Calculated properties

Formula, Symmetry, Case, Theory, Remark, Result
Ta₄W₃Ir, "Pmmm, no. 47", "niobium-for-tantalum substitution (next to 2 Ir and 6 W), 1/16 substitution", PET-OMat-S (machine-learned potential), -, substitutional energy 0.21 eV
(001) thenardite-type Cd₂SiO₄ surface, -, slab thickness = 11.8 Å, HSE06 hybrid DFT, -, surface energy γ 0.84 J/m²
(110) Ti₈C₃N₂ surface, "C2/m, no. 12", slab thickness = 15.4 Å, r2SCAN meta-GGA, -, surface energy γ 2.54 J/m²
ordered Hg₀.₄Mg₀.₆S₀.₂Se₀.₈, "Cm, no. 8", -, HSE06 hybrid DFT, -, calculated band-gap energy 1.04 eV
(001) Rb₂PdH₂ surface, "I4/mmm, no. 139", slab thickness = 19.0 Å, AM05, -, surface energy γ 0.09 J/m²
ordered HfS₀.₅Se₁.₂₅Te₀.₂₅, "P3m1, no. 156", "neutral sulfur-site vacancy (site 1 of 2), relative to the pure elements, supercell of 48 atoms", rVV10, -, E_f 4.50 eV
Ga₂Al₆N₆AsP, "Cm, no. 8", -, HSE06 hybrid DFT, doubtful: it includes the strain energy of another functional's geometry, formation energy per atom -0.86 eV per atom
(001) CrRu₂ surface, "C2/m, no. 12", slab thickness = 12.0 Å, r2SCAN meta-GGA, doubtful: it includes the strain energy of another functional's geometry, surface energy γ 2.56 J/m²
ScAl2, P63/mmc, "Ta substituting for Sc, 1 in 12", r2SCAN meta-GGA, -, substitutional energy 0.99 eV
Cu₃Sn, "P6₃/mmc, no. 194", "molybdenum-for-tin substitution, 1/6 substitution", rMS-RPBEl, doubtful: it includes the strain energy of another functional's geometry, substitutional energy 2.28 eV
A15 Mo₃Ge, -, "zinc-for-germanium substitution, 1/8 substitution", DFT (PBEsol), -, density of states within about 0.4 eV of the Fermi energy 0.493 states/eV per atom
In2Ga2P3As, Cm, "(010) surface, 10.1 Å film", r2SCAN meta-GGA, -, E_vac − E_CBM 3.79 eV
In₂GaPBi₂, "F222, no. 22", -, SevenNet-l3i5 (machine-learned potential), -, cell volume per atom 33.1 Å³/atom
CuI₂Br, "P2₁/m, no. 11", -, SevenNet-l3i5 (machine-learned potential), -, bulk modulus B 14 GPa
CaY2Te3, P-3m1, -, r2SCAN meta-GGA, -, density of states within about 0.4 eV of the Fermi energy 0.378 states/eV per atom
RbK₂BiI₆, "R3, no. 146", "lead-for-bismuth substitution, 1/4 substitution", HSE06 hybrid DFT, -, lattice parameter along the a axis 8.786 Å; c-axis lattice parameter 22.96 Å; average bond length at the dopant site (6 nearest neighbors) 3.113 Å; change in average atomic volume 0.096 %